Simulation summary

hybrid DFT (HSE06) gives Au2V [Cmcm] (-3% uniaxial deformation along [100]) (remark: doubtful) a computed band gap of 0.00 eV.
DFT (r2SCAN) predicts that Ge6S2SeTe3 [Pmmm] has a volume per atom of 23.8 Å3/atom.
CHGNet 0.3.0 (machine-learned potential) gives CaCoNi3O8 [R-3m] a bulk modulus B0 of 68 GPa.
hybrid DFT (HSE06) predicts that MnPt2Co3 [C2/m] (-0.75% uniaxial strain along [010]) (remark: doubtful: the cell isn't fully relaxed) has a magnetic moment of 1.91 μB per atom.
MEAM (force field) gives D022 Pt3V [I4/mmm] (-3% uniaxial deformation along [001]) an elastic strain energy of 16.46 meV per atom and a stress along the uniaxial loading direction (positive for tension) of -13.53 GPa.
DFT (r2SCAN) gives C5HfNbTa2Zr [Imm2] ((001) in-plane biaxial strain of -1.5%) a volume per atom of 11.5 Å3/atom.
MACE-MPA-0 (machine-learned potential) gives PdSc2Zr [P4/mmm] an enthalpy of formation of -0.44 eV atom⁻¹.
DFT (LDA) predicts that BaBi2Si [Cmcm] has an enthalpy of formation of -0.34 eV atom⁻¹.
DFT (PBEsol) predicts that HfNi3 [Pmmn] has a lowest optical-branch frequency at the BZ center (negative for an imaginary mode) of 106.3 cm^-1.
DFT (r2SCAN) predicts that Tl3SeO3F3 [R3m] has a volume per atom of 17.5 Å3/atom.
MACE-MPA-0 (machine-learned potential) gives NbPt6Sn [P4/mmm] a bulk modulus B0 of 211 GPa.
hybrid DFT (HSE06) predicts that BaS4Se2Ta2 [Cm] (under 2 GPa pressure) has a computed Eg^dir of 1.759 eV and a hole conductivity effective mass (directional harmonic mean) of 0.472 m_e.
DFT (r2SCAN) predicts that Rh4NiFe5 [P3m1] has an electronic density of states near the Fermi level (within about 0.2 eV) of 1.107 states/eV per atom, a spin polarization near the Fermi level of -37.15 % and a largest atomic spin magnetic moment of 3.108 μ_B.
r2SCAN+rVV10 gives Al3Ga3S6Se2Te [Cm] ((001) in-plane biaxial strain of +1%) (remark: doubtful) an electron effective mass of 0.28 m_e.
hybrid DFT (HSE06) gives Sc3Y2Ga2N7 [R3m] (on the lattice of Sc3In2Ga2N7) a computed band gap of 1.29 eV.
DFT (r2SCAN) predicts that ZnLa2MnO6 [R-3] has a magnetic moment of 0.30 μB per atom.
Measurements on unstrained O3W (P21/c) find a density of 7.16 g/cm³ (specific gravity). hybrid DFT (HSE06) gives O3W [P-421m] ((110) in-plane biaxial strain of +1.5%) a unit-cell parameter a of 7.569 Å, a c lattice constant of 3.949 Å, a D_calc of 6.811 g/cm³, a mean NN distance of 1.783 Å, a smallest first-neighbour distance of oxygen of 1.752 Å and a distance from O to its farthest first-shell neighbor of 2.013 Å.
hybrid DFT (HSE06) gives Pd2SeS3 [P21] (-2.4% biaxial strain in the (001) plane, other dimensions held) a computed Eg^dir of 1.641 eV.
SCAN+rVV10 predicts that B3Re [R-3m] has an electronic density of states near the Fermi level (within about 0.2 eV) of 0.297 states/eV per atom.
r2SCAN+D3(BJ) gives C6H8FNTe2 [P41] a volume per atom of 11.5 Å3/atom.
EV93 gives GaNiTa [Cmcm] ((010) in-plane biaxial strain of -1%) an electronic density of states near the Fermi level (within about 0.2 eV) of 0.430 states/eV per atom.
SevenNet-0 (machine-learned potential) gives EuGaPb [P63/mmc] a bulk modulus B0 of 39 GPa.
DFT (r2SCAN) gives BiLi3S4 [I4/mmm] a D_calc of 3.989 g/cm³, a mean NN distance of 2.605 Å, a unit-cell parameter a of 5.337 Å, a c lattice constant of 10.46 Å and an average distance from the S site to its 6 nearest neighbors of 2.651 Å.
DFT (r2SCAN) predicts that CrS4V4 [I4/m] has an electronic density of states near the Fermi level (within about 0.2 eV) of 0.581 states/eV per atom.
DFT (r2SCAN) predicts that Ag5Cl4H [I4/mmm] has a hole conductivity effective mass (directional harmonic mean) of 0.717 m_e.
LAK predicts that CSc2SiY [P4/mmm] (remark: doubtful: it includes the strain energy of another functional's geometry) has an enthalpy of formation of -0.61 eV atom⁻¹.
r2SCAN+SOC predicts that WCo2 [C2/m] (at 3 GPa) has an electronic density of states near the Fermi level (within about 0.2 eV) of 1.000 states/eV per atom.
PET-MAD-S 1.6 (machine-learned potential) predicts that InKPo [P21/m] has a bulk modulus B0 of 20 GPa.
AM05 predicts that Fe4Al3Ge [P4/mmm] has a magnetic moment of 0.17 μB per atom.
DFT (PBEsol) gives Yb2O2S [P-3m1] (at 3 GPa) (remark: 4f levels left out) a hole conductivity effective mass (directional harmonic mean) of 0.865 m_e.
DFT (r2SCAN) gives Ca3OZn [Pm-3m] a bulk modulus B0 of 51 GPa.
DFT (PBEsol) gives Al2SSe2 [Cc] (+0.5% uniaxial strain along [001]) (remark: doubtful) a hole conductivity effective mass (directional harmonic mean) of 0.755 m_e.